First-principles data

## Ga2CS [#156], (0001) biaxial strain, ε = +1%
GGA-PBE results
lowest optical phonon at the zone centre (negative if imaginary): 98.87 cm⁻¹

## In2AlSb2As [P3m1], +2.4% biaxial strain in the (0001) plane
GGA-PBE results
lowest optical phonon at the zone centre (negative if imaginary): 33.35 cm⁻¹

## dhcp aluminum [#194]
PBE+D3(BJ) results
lowest optical phonon at the zone centre (negative if imaginary): 89.13 cm⁻¹

## Li2NbBiO6 [#146]
SevenNet-0 (machine-learned potential) results
lowest optical phonon at the zone centre (negative if imaginary): 99.49 cm⁻¹

## In2AsSb [P-4m2]
vdW-DF-cx results
lowest optical phonon at the zone centre (negative if imaginary): 39.66 cm⁻¹

## Li2CuIn [Fm-3m]
GGA-PBE results
lowest optical phonon at the zone centre (negative if imaginary): 99.74 cm⁻¹

## GePb2C2Sn [Imm2]
PET-MAD-S 1.6 (machine-learned potential) results
lowest optical phonon at the zone centre (negative if imaginary): 67.34 cm⁻¹

## 3C-silicon carbide, (001) biaxial strain, ε = -1%
EDIP (force field) results
lowest optical phonon at the zone centre (negative if imaginary): 1077 cm⁻¹

## ordered Sn0.125Si0.875 [#215], (001) biaxial strain, ε = +0.5%
GGA-PBE results
lowest optical phonon at the zone centre (negative if imaginary): 97.98 cm⁻¹

## GaTe (gallium(II) telluride), free-standing 2D crystal, in-plane uniaxial ε = +3%, ⊥ shortest lattice translation
PET-MAD-S 1.6+D3(BJ) (machine-learned potential) results
lowest optical phonon at the zone centre (negative if imaginary): 44.73 cm⁻¹

## ordered Ge0.75Sn0.25 [#186]
GGA-PBE results
lowest optical phonon at the zone centre (negative if imaginary): 38.15 cm⁻¹

## ordered Mg0.25Zn0.75S [#156]
GGA-PBE results
remark: doubtful
lowest optical phonon at the zone centre (negative if imaginary): 41.99 cm⁻¹

## AlCu [#187]
PET-MAD-S 1.6 (machine-learned potential) results
lowest optical phonon at the zone centre (negative if imaginary): 182.0 cm⁻¹

## LaAlP2 [#156]
GGA-PBE results
lowest optical phonon at the zone centre (negative if imaginary): 50.93 cm⁻¹

## ordered Cd0.5Hg0.5S0.5Se0.5 [#160]
GGA-PBE results
lowest optical phonon at the zone centre (negative if imaginary): 27.73 cm⁻¹

## AlTaO2Se2 [#65]
PET-OMat-S (machine-learned potential) results
lowest optical phonon at the zone centre (negative if imaginary): -165.2 cm⁻¹

## Al4AsSb3 [R3m]
SevenNet-0 (machine-learned potential) results
lowest optical phonon at the zone centre (negative if imaginary): 42.90 cm⁻¹

## Mg3SnZn2O6 [#8]
MACE-MPA-0 (machine-learned potential) results
lowest optical phonon at the zone centre (negative if imaginary): 57.09 cm⁻¹

## marcasite-type ruthenium diarsenide [#58], +0.5% axial strain in the [010] direction
SevenNet-0 (machine-learned potential) results
lowest optical phonon at the zone centre (negative if imaginary): 64.24 cm⁻¹

## Hg2MgSTe2 [#44], +2% [100] uniaxial strain, lateral dimensions fixed
MACE-MPA-0 (machine-learned potential) results
lowest optical phonon at the zone centre (negative if imaginary): 18.94 cm⁻¹

## SnSi2O6 [#15]
GGA-PBEsol results
lowest optical phonon at the zone centre (negative if imaginary): 117.2 cm⁻¹
mean electronic relative permittivity: 3.102
long-wavelength refractive index (mean over directions): 1.761

## ordered K0.5Na0.5BiO3 [#146]
SevenNet-0 (machine-learned potential) results
lowest optical phonon at the zone centre (negative if imaginary): 90.55 cm⁻¹

## Al3P2As [#156], (0001) biaxial strain, ε = +0.8%
GGA-PBE results
lowest optical phonon at the zone centre (negative if imaginary): 79.43 cm⁻¹
mean electronic relative permittivity: 8.614

## Co2Pd [#164]
GGA-PBEsol results
lowest optical phonon at the zone centre (negative if imaginary): 98.96 cm⁻¹

## ScAl3N4 [Pm-3m], at 4 GPa
PW91 results
lowest optical phonon at the zone centre (negative if imaginary): 254.1 cm⁻¹
mean electronic relative permittivity: 6.525
long-wavelength refractive index (mean over directions): 2.554
birefringence (extraordinary less ordinary index): 0.000

## NaSr2Ta3O10 [P4/mmm]
SevenNet-l3i5+D3(BJ) (machine-learned potential) results
lowest optical phonon at the zone centre (negative if imaginary): -95.11 cm⁻¹

## moncheite (platinum ditelluride)
r2SCAN+rVV10 results
lowest optical phonon at the zone centre (negative if imaginary): 105.2 cm⁻¹

## layered LCO, +1.5% axial strain in the [0001] direction
GGA-PBEsol results
lowest optical phonon at the zone centre (negative if imaginary): 232.7 cm⁻¹

## Al3NPAs [#156]
PET-OMAD-S (machine-learned potential) results
lowest optical phonon at the zone centre (negative if imaginary): 68.01 cm⁻¹

## AlB2-type lutetium disilicide
GGA-PBE results
lowest optical phonon at the zone centre (negative if imaginary): 137.9 cm⁻¹

## HgZnNCl [#156]
PET-OMat-S+D3(BJ) (machine-learned potential) results
lowest optical phonon at the zone centre (negative if imaginary): 25.10 cm⁻¹

## CuAu-type copper indium diselenide, under 1.5 GPa pressure
PET-MAD-S 1.6 (machine-learned potential) results
lowest optical phonon at the zone centre (negative if imaginary): 49.82 cm⁻¹